Calculated properties

Task: estimate the r²SCAN result for GaRhY (Pnma, no. 62).
Answer: E$_{form}$ -0.95 eV/atom

Task: estimate the r²SCAN result for InCu$_{2}$LaGe (P4/nmm, no. 129).
Answer: E$_{form}$ -0.54 eV/atom

Q: What does GGA-PBEsol give for Y$_{2}$SbTe (R-3m, no. 166) (remark: without LO-TO splitting)?
A: The top zone-centre optical mode is 183 cm-1.

Q: What does r2SCAN+D3(BJ) give for neutral antisite S on the Se sublattice (S_Se) in Sb4SSeTe4 (R3m) (40-atom cell, from the pure elements)?
A: The E$_{f}$ is 0.00 eV.

Q: What does rVV10 give for P incorporated on the Se sublattice (P$_{Se}$) in 1T-VSe$_{2}$ (1 in 18)?
A: The DOS within ~0.4 eV of E$_{F}$ is 0.679 states/eV per atom, the spin polarisation of the electronic states near the Fermi level is 25.14 %, the total spin moment m$_{s}$ of the cell is 6.401 μ_B and the highest spin magnetic moment among all atomic sites is 0.935 μ_B.

Task: estimate the HSE result for a (100) slab of SnRuSe (P2$_{1}$/c, no. 14) (11.8 Å film).
Answer: electron affinity 3.75 eV

Task: estimate the SevenNet-0 (machine-learned potential) result for Al$_{2}$BiBO$_{6}$ (C2, no. 5).
Answer: elastic Debye temperature θ$_{D}$ 393.8 K

Task: estimate the r2SCAN+D3(BJ)-ATM result for the (100) surface of Ga3NPSb (Imm2) (3.7 Å film).
Answer: surface energy 0.55 J/m²

Task: estimate the r2SCAN0 result for a neutral Al-on-Ga antisite (AlGa) (site 1 of 4) in Al$_{3}$Ga$_{4}$As$_{7}$ (Imm2, no. 44) (28-atom cell).
Answer: calculated largest energy gap near the Fermi level 2.762 eV and calculated E$_{gap}$ (HOMO-LUMO) 2.762 eV

Q: What does rVV10 give for a two-dimensional crystal of Sn$_{3}$GeSSe$_{7}$ (Cm, no. 8) (1 layer) (remark: doubtful)?
A: The electron affinity is 5.65 eV.

Task: estimate the LDA result for a neutral Rh-on-Zn antisite in RhPt2Zn4 (I4/mmm) (28-atom cell, from the pure elements) (remark: doubtful: it includes the strain energy of another functional's geometry).
Answer: E$_{f}$ 1.55 eV

Task: estimate the LAK result for V$_{4}$Bi$_{2}$GaAlO$_{16}$ (P1, no. 1) (remark: doubtful).
Answer: hole effective mass (harmonic mean over directions) 1.628 m0

Q: What does PBEsol+DMFT give for the (110) surface of TiW2Mn (F-43m) (6.5 Å film)?
A: The largest long-lived d-shell local moment in the paramagnetic state is 1.913 μ_B, the maximum instantaneous local moment of a d shell is 2.721 μ_B and the mass enhancement factor is 2.029.

Q: What does LDA give for a neutral B-site vacancy (VB) (site 1 of 2) in InB$_{4}$Sb$_{5}$ (Cm, no. 8) (30-atom cell, from the pure elements) (remark: doubtful)?
A: The E$_{f}$ is -0.61 eV.

Task: estimate the BEEF-vdW result for a (100) slab of CuAl2-type In$_{2}$Ag (13.6 Å film).
Answer: workfunction 4.19 eV

Task: estimate the r2SCAN+rVV10 result for vanadium incorporated on the Ti sublattice (site 1 of 3) in Ti$_{3}$HfC$_{2}$N$_{2}$ (P4mm, no. 99) (1 in 12).
Answer: DOS within ~0.4 eV of E$_{F}$ 0.274 states/eV per atom, spin polarisation of the electronic states near the Fermi level 2.65 %, total spin moment m$_{s}$ of the cell 1.366 μ_B and highest spin magnetic moment among all atomic sites 1.546 μ_B